{"compound": "ScNiPdPt", "space_group": "Pmmm, no. 47", "method": "r²SCAN", "net magnetization [μB/atom]": 0.1}
{"compound": "AcCrTeO6", "space_group": "P312", "method": "r2SCAN+U", "net magnetization [μB/atom]": 0.0}
{"compound": "MgVI6", "space_group": "R-3m, no. 166", "method": "r2SCAN+U+rVV10", "net magnetization [μB/atom]": 0.0}
{"compound": "TiMn2Ga3", "space_group": "Cmmm", "method": "r²SCAN", "net magnetization [μB/atom]": 0.0}
{"compound": "Rb3TaCl7", "space_group": "P4/mbm, no. 127", "method": "r2SCAN+rVV10", "net magnetization [μB/atom]": 0.1}
{"compound": "YPuNBr3", "space_group": "C2/m, no. 12", "method": "r2SCAN+rVV10", "net magnetization [μB/atom]": 0.0}
{"compound": "CsSr2PuCl8", "space_group": "Pmmm, no. 47", "method": "r2SCAN+rVV10", "net magnetization [μB/atom]": 0.4}
{"compound": "IrSi64", "space_group": "P-43m", "method": "r²SCAN", "net magnetization [μB/atom]": 0.0}
{"compound": "Na2CrH2F8", "space_group": "C2/m, no. 12", "method": "r2SCAN+U", "net magnetization [μB/atom]": 0.2}
{"compound": "GdOs2Si2", "space_group": "I4/mmm, no. 139", "method": "r²SCAN", "net magnetization [μB/atom]": 1.4}
{"compound": "LiPbMoF6", "space_group": "P-31c, no. 163", "method": "r2SCAN+U", "net magnetization [μB/atom]": 0.3}
{"compound": "Y2CrIr3", "space_group": "R-3m, no. 166", "method": "r²SCAN", "net magnetization [μB/atom]": 0.0}